| Crystal | System | Theory | Remark | ε(+7/+6) − E_VBM, a-InGaZn₄O₇ [eV] |
|---|---|---|---|---|
| C replacing O, plus added H, near the interface of an amorphous Al₂O₃ layer on amorphous InGaZn₄O₇ | 0.3 Å into the amorphous Al2O3 from interface 1 | r²SCAN | one site in one model; one charge is only metastable; the passivant doesn't stay bonded at the defect; a nearby site is lower; a lower state of another sort isn't counted; includes a wider rearrangement of the stack; an unsure charge correction; the same calculation in HSE06 missed its lab check | 1.59 |